According to LAK on r²SCAN geometries, an O atom (bonded to 1 Ga and 3 Zn; 3.95 Å from the defect) at an O vacancy (charge 0; the missing O was bonded to 1 In, 1 Ga and 1 Zn; nearest metals Ga at 1.5 Å, Zn at 1.7 Å, In at 2.1 Å, Ga at 2.8 Å and Ga at 3.3 Å) in amorphous InGaZnO4 of low density (5.53 g/cm³) (remark: such values missed their lab check; a learned potential made the glass) has a C_Q(¹⁷O) of -3.88 MHz.
At the RPBE-D3//r²SCAN+rVV10 level, NH adsorbed on amorphous SiO2 with 4.1 OH per nm² (coverage 0.69 per nm², reacted: NH2 (with H from the surface, on O)) (remark: the same calculation in r2SCAN+rVV10 missed its lab check; one small patch, and a learned potential made the glass; the surface is metastable, as it has a lower form; other products may be lower) shows an adsorption energy with surface reaction, referenced to the gas-phase molecule (exothermic negative) of -2.02 eV.
At the HSE06 (relaxed in HSE06) level, an interstitial O₂ molecule in a-InGaZnO of composition In:Ga:Zn = 1:3:2 (EF = E_CBM, with respect to O₂(g), site bordering a void, geometry at charge 0: spin-triplet O₂, both O atoms without metal bonds) (remark: a learned potential made the glass; not checked against measurements, and a related check on crystals missed; without dispersion; one site in one model) shows a formation energy in charge state 0 of 0.83 eV, a formation energy in charge state -1 of 0.55 eV and a formation energy in charge state -2 of 0.06 eV.
At the r2SCAN meta-GGA level, interstitial chromium at an intrinsic stacking fault on the (111) plane of Si [Fd-3m] (in the q = +1 charge state) (remark: not checked against measurements) shows a minimum segregation energy over the fault sites (E_seg < 0 when bound) of 0.002 eV and a minimum segregation energy among sites near the fault, negative if attractive of -0.010 eV.
At the RPBE//rev-vdW-DF2 level, the reaction Ru(tmm)(CO)3* → Ru(tmm)(CO)2* + CO* on Ru(0001) precovered with 3.1 tmm per nm² (1.59 nm² cell, tmm: trimethylenemethane) (remark: getting through the layer probably has a higher barrier; it binds differently on the clean surface; the clean surface's value is doubtful) shows a change in transition-state energy from the clean surface, with both energies relative to the gas of 4.80 eV.
According to optB88-vdW//r²SCAN+rVV10, an inhibitor layer of imidazole (bound by imidazole + OH* → C3H3N2* + H2O) on a-HfO₂ with an OH site density of 6.7 sites/nm² (1.19 nm² supercell) (remark: r2SCAN+rVV10 missed its lab check on layers' densities and losses; one patch of a glass that a learned potential made; the full layer is unfavourable at 200 °C and 100 Pa) has a saturation packing density, limited by available sites or by a loss of over 0.5 eV in energy gain relative to the first molecule of 3.3 molecules per nm².
At the r²SCAN+rVV10 level, the half-monolayer (2×1)-O structure on Mo(110), with O in threefold-coordinated hollows, after adsorbing F at an areal density of 21.5 × 10¹⁴ cm⁻² (1.12 nm² surface cell) (remark: a rebuilt layer, which a real surface needn't reach) shows a mean net atomic charge (Bader) before modification, surface Mo that gains 1 added F neighbors of 0.62 e, a q_Mo from Bader analysis, averaged over surface Mo with 1 bonded added F, after modification of 0.85 e, a mean length of the intact back bonds to Mo, O before the modification (surface Mo bonded to 1 F of the added atoms) of 2.557 Å and a mean length of the intact back bonds to Mo, O after the modification (surface Mo bonded to 1 F of the added atoms) of 2.577 Å.